Simulation summary

We ran DFT-PBEsol on HfInS₂ in R3̄m and found that its volume per atom is 23.3 A^3/atom.
We ran DFT-r2SCAN on Cu₄PbSiS₄Se₂ in Cm ((001) plane strained biaxially by -3.6%) and found that its volume per atom is 19.5 A^3/atom.
When CsRbLi₂Te₂ in P4mm is calculated with DFT-PBEsol, the lowest Γ-point phonon frequency excluding acoustic modes (imaginary reported as negative) is 53.32 cm-1, the average ε∞ is 4.722, the static refractive index n(0) averaged over directions is 2.173 and the birefringence (ne − no) is -0.102.
We ran r²SCAN+rVV10 on ordered GeS₀.₆Te₀.₄ in Immm and found that its volume per atom is 22.2 A^3/atom.
We ran DFT (LDA) on C₂H₄P₄ in Cc (external pressure of 3 GPa) and found that its electron band mass is 0.58 mₑ.
When RbAgHgS2 in I-4m2 is calculated with SCAN0, the computed band-gap energy is 1.99 eV.
When CH₇N₇O₄ in Pc is calculated with rVV10 (remark: doubtful: the cell isn't fully relaxed), the electron band mass is 5.91 mₑ.
We ran DFT (LDA) on ordered Ti₀.₅Zr₀.₅N in P6̄m2 and found that its density of states within about 0.2 eV of the Fermi energy is 0.287 states/eV per atom and its mean magnitude of the group velocity on the Fermi surface is 4.184 10⁵ m/s.
We ran DFT-HSE06 on MgInSnSb in P4mm (under uniaxial strain of -0.75% in the [001] direction) (remark: doubtful) and found that its density of states within about 0.2 eV of the Fermi energy is 0.415 states/eV per atom and its mean magnitude of the group velocity on the Fermi surface is 9.496 10⁵ m/s.
We ran SevenNet-0+D3(BJ) (machine-learned potential) on Cs₂Na₂ZrSe₄ in C222 and found that its polycrystalline shear modulus in the Voigt-Reuss-Hill approximation is 7.49 GPa, its isotropic Young's modulus in the Voigt–Reuss–Hill (VRH) scheme is 19.30 GPa, its νH is 0.289, its longitudinal sound velocity vl (polycrystalline) is 2.578 km s⁻¹, its isotropic aggregate VS is 1.405 km s⁻¹ and its Debye temperature from elastic constants is 142.7 K.
When InAl₂B₂BiSb₄ in Imm2 (shear strain of +2.25% between the [001] and [100] directions) is calculated with MS-PBEl, the density of states within about 0.2 eV of the Fermi energy is 0.075 states/eV per atom.
When CoNiGe₂Si₂ in R3m (external pressure of 7.5 GPa) is calculated with MACE-MPA-0 (machine-learned potential), the volume per atom is 13.7 A^3/atom.